HgCdAs2P2 in C2221 / r2SCAN+rVV10 / magnetic moment: 0.00 μB per atom
Ca2YC6 in C2/m, (112) surface / r2SCAN / surface energy: 0.56 J/m²
BaF$_{6}$Te in R-3 / HSE06 / calculated band gap: 5.00 eV
ThAl3C3 in P63/mmc / r2SCAN, from the optical spectrum / plasma energy of the free electrons: 3.36 eV
In$_{8}$P$_{7}$Sb in P3m1 / r2SCAN+rVV10 / bulk modulus: 66 GPa
Cu$_{3}$O$_{4}$Sn in C2/m / r2SCAN+U / volume: 12.6 Å³ per atom
O$_{9}$Sn$_{3}$W$_{2}$ in C2 / r2SCANh (remark: without LO-TO splitting) / highest zone-center phonon: 957 cm⁻¹
Cs$_{2}$GePb in P-42c / r2SCAN / density: 4.92 g/cm³ / energy above competing phases: 10 meV/atom / cohesive energy: 2.37 eV/atom
AcO$_{3}$V in I4/mcm / r2SCAN / formation energy: -3.29 eV per atom
Ni$_{5}$O$_{15}$Sr$_{6}$ in R-3 / r2SCAN+U (remark: without scattering by spins) / lattice thermal conductivity along a at 300 K by the Boltzmann equation in r2SCAN+U: 1.21 W/(m K) / lattice thermal conductivity along b at 300 K by the Boltzmann equation in r2SCAN+U: 1.21 W/(m K) / lattice thermal conductivity along c at 300 K by the Boltzmann equation in r2SCAN+U: 2.18 W/(m K) / lattice thermal conductivity in its best direction at 300 K by the Boltzmann equation in r2SCAN+U: 2.18 W/(m K) / mean lattice thermal conductivity with one isotope of each element at 300 K by the Boltzmann equation in r2SCAN+U: 1.54 W/(m K)
AsP$_{7}$ in Pm / HSE06 / calculated band gap: 0.79 eV
HfZrAs2 in R-3m, spin-orbit: if heavy / the bands' velocities (r2SCAN, with PBEsol's spin-orbit correction) / plasma energy in r2SCAN, with any correction for spin-orbit coupling: 5.84 eV
CdTiO$_{3}$ (cadmium titanium oxide) in R3c / r2SCANh / static dielectric constant: 35.6; vs experiment: CdTiO3 (orthorhombic distorted perovskite, Pnma): static permittivity = 250 (298 K)
Hf$_{3}$O$_{8}$Pb in Pmmm / HSE06 / magnetic moment: 0.00 μB per atom
LaSbSiO6 in P-6c2 / HSE06 / volume: 12.5 Å³ per atom
ScTiB4 in P6/mmm, spin-orbit: if heavy / r2SCAN / phonon-limited resistivity at 300 K along the best direction in r2SCAN, with any correction for spin-orbit coupling: 6.76 μΩ cm / ratio of the highest to the lowest resistivity by direction in r2SCAN, with any correction for spin-orbit coupling: 1.18 / phonon-limited resistivity at 77 K by Ziman's formula in r2SCAN, with any correction for spin-orbit coupling: 0.16 μΩ cm / rise of the phonon-limited resistivity with temperature at 300 K in r2SCAN, with any correction for spin-orbit coupling: 0.561 % per K / Drude lifetime of the electrons at 300 K in r2SCAN, with any correction for spin-orbit coupling: 24.2 fs / plasma energy in r2SCAN, with any correction for spin-orbit coupling: 5.33 eV
Co$_{2}$Mn$_{3}$Ni(11-20) surface in P-3m1 / r2SCAN / work function: 4.33 eV
KMo$_{3}$Te$_{3}$ in P6$_{3}$/m / r2SCAN / shear modulus: 19 GPa / Young's modulus: 46 GPa
Al$_{5}$Ti$_{3}$Zn$_{4}$ in Pmmm, spin-orbit: if heavy / r2SCAN / resistivity at 300 K of a square wire 8 nm wide in r2SCAN, with any correction for spin-orbit coupling: 23.7 μΩ cm
WO$_{3}$ (tungsten(VI) oxide) in P2$_{1}$/c, temperature: 900, bands: hse06, carriers: electrons, doping: 19 / AMSET without the carriers' screening of phonons (r2SCAN's bands fitted to HSE06's, with spin-orbit coupling) / Seebeck coefficient with 10¹⁹ electrons per cm³ at 900 K by AMSET: -449 μV/K / peak power factor with electrons at 900 K by AMSET: 8.1 μW/(cm K²) / peak power factor with electrons at 900 K by AMSET along the best axis: 10.9 μW/(cm K²) / ratio of the best axis's peak power factor with electrons at 900 K by AMSET to the worst axis's at that doping: 2.5 / peak figure of merit with electrons at 900 K for an assumed lattice: 0.46
AlIr$_{2}$Sc in Fm-3m / PBEsol / formation energy: -0.99 eV per atom
Al$_{3}$GaO$_{6}$ in R3, temperature: 300, grain: 20 / r2SCAN / lattice thermal conductivity in its best direction at 300 K by the Boltzmann equation in r2SCAN: 19.56 W/(m K) / mean lattice thermal conductivity with one isotope of each element at 300 K by the Boltzmann equation in r2SCAN: 18.70 W/(m K) / share of the heat-carrying phonons' scattering that is by four-phonon collisions at 300 K by the Boltzmann equation in r2SCAN: 2.8 % / free path beyond which half of the heat is carried at 300 K by the Boltzmann equation in r2SCAN: 80.7 nm / lattice thermal conductivity along a at 300 K by the Boltzmann equation in r2SCAN: 18.10 W/(m K) / lattice thermal conductivity along b at 300 K by the Boltzmann equation in r2SCAN: 18.10 W/(m K)
β-silicon carbide, temperature: 300 / Boltzmann equation in PET-MAD, on a structure that the potential relaxed and DFT didn't / mean lattice thermal conductivity at 300 K by the Boltzmann equation in a learned potential: 471.87 W/(m K) / lattice thermal conductivity in its best direction at 300 K by the Boltzmann equation in a learned potential: 471.87 W/(m K) / lattice thermal conductivity in its worst direction at 300 K by the Boltzmann equation in a learned potential: 471.87 W/(m K) / ratio of the best direction's lattice thermal conductivity to the worst's at 300 K by the Boltzmann equation in a learned potential: 1.00 / mean lattice thermal conductivity with one isotope of each element at 300 K by the Boltzmann equation in a learned potential: 537.96 W/(m K) / mean width of the phonons, as a share of their frequency, at 300 K by the Boltzmann equation in a learned potential: 0.16 %; vs experiment: thermal conductivity = 4.9 W/(cm K) (β)
Se8S in C2 / r2SCAN+rVV10 / volume: 26.6 Å³ per atom
CuAu-ordered GaInP$_{2}$(210) surface in P-4m2 / r2SCAN / surface energy: 0.92 J/m²
LiBO2 in R-3m / r2SCAN / density: 2.02 g/cm³ / energy above competing phases: 252 meV/atom / cohesive energy: 5.67 eV/atom; vs experiment: LiBO2 (P21/c): density = 2.18 g/cm³
ZnFeAl4O8 in F-43m / r2SCAN+U / bulk modulus: 209 GPa
SiTe$_{4}$(110) surface in P-4 / r2SCAN+rVV10 / surface energy: 0.20 J/m²
CaY2Se3 in P-3m1 / r2SCAN / magnetic moment: 0.00 μB per atom
Al$_{2}$N$_{3}$Sc in Cmc2$_{1}$ / a fit to the RPA's screening (on r2SCAN's bands) / inverse range of the screening: 1.39 Å⁻¹
Au$_{3}$Pt$_{9}$Sb$_{16}$Y$_{3}$Zr$_{9}$ in R3 / r2SCAN with independent particles and HSE06's gap, at long wavelengths / long-wave birefringence by independent particles: 0.015 / long-wave refractive index by independent particles: 4.90
HOTm in F-43m / HSE06 (remark: 4f levels left out) / calculated band gap: 5.10 eV